DFT results

formula; space group; method; small-sphere absorption in water over the 400–700 nm range [μm²/μm³]; small-sphere absorption in water over the 700–1350 nm range [μm²/μm³]
Al2ZrHf2; P4/mbm; DFT (r2SCAN); 17; 7.6
In4SbSe3; I4/mmm; r2SCAN+rVV10; 13; 12
CuRhY; Cmcm; DFT (r2SCAN); 15; 5.8
kravtsovite (Ag2PdS); -; DFT (r2SCAN); 14; 6.6
ZrNi2P2; I4/mmm; DFT (r2SCAN); 15; 5.4
Al2La3Ge2; C2/m; DFT (r2SCAN); 15; 5.7
Pd5TlSe; P4/mmm; DFT (r2SCAN); 18; 3.8
Ga3Zr5Hf; P63/mcm; DFT (r2SCAN); 12; 5.6
GaAu4Ag2Ca; R-3m; DFT (r2SCAN); 17; 3.3
Mg4AgZn3; R-3m; DFT (r2SCAN); 7.5; 1.4
Zn3Fe; Pm-3m; DFT (r2SCAN); 16; 8.8
Ga2Ir4FeMg; P4/mmm; DFT (r2SCAN); 11; 4.9